We ran r2SCAN+rVV10 with HSE06 band edges on a substitutional Bi impurity at the As site (BiAs) in monoclinic As₂Te₃ (4i Wyckoff site, 3 Te neighbours, mean distance 2.67 Å) (remark: this method missed its lab check) and found that its stable dopant charge state q (the only one) is 0.00 e.
We ran PBEsol at r2SCAN's lattice on the complex formed by a substitutional C impurity at the Al site and a substitutional La impurity at the Al site (CAl–LaAl) in sapphire (Al₂O₃) (charge state +1, C1 symmetry) and found that its average distance between the defect C atom and 3 neighboring O atoms is 1.299 Å.
When the B interstitial at the coincidence interface between tetragonal MoSi₂(110) and Ta-terminated TaN(0001) (WC structure) (A = 0.71 nm² per solute, coincidence lattice of 4:9 surface meshes, azimuthal rotation 0.1°, TaN strained by 2.8% and 2.5%) is calculated with r²SCAN (remark: not checked against measurements; an idealized interface, with no sites tried inside the TaN), the interstitial segregation energy from bulk MoSi₂ at the lowest-energy segregation site (negative if exothermic) is -1.83 eV.
We ran r2SCAN+rVV10//rev-vdW-DF2 on the elementary step CCCHCHO* + * → CHCHCC* + O* on Ir(100) (remark: not checked against measurements) and found that its reaction energy with each species adsorbed separately is -0.33 eV.